Simulation summary

[r²SCAN ΔSCF] hexagonal gallium nitride, F_N–Sc_Ga center, charge +2, atom: Sc with 3 N at 2.02 to 2.05 Å and 1 F at 2.09 Å, part of the defect (remark: such values missed their lab check, which had only other elements): Sc 2p core-level binding energy shift relative to substitutional Sc on the Ga site in charge state 0 = 1.46 eV, initial-state component of the Sc 2p XPS chemical shift, referenced to scandium substituting for gallium in the 0 charge state = 1.56 eV, final-state contribution to the Sc 2p core-level shift relative to Sc on the Ga site in charge state 0 = -0.10 eV
[HSE06 ΔSCF on r²SCAN geometries] wurtzite AlN (P63mc), Sc on Al's site next to Ti on Al's site, charge +1, atom: Sc with 4 N at 2.03 to 2.08 Å, part of the defect (remark: such values missed their lab check, which had only other elements): Sc 2p core-level binding energy shift relative to substitutional Sc on the Al site in charge state 0 = 0.62 eV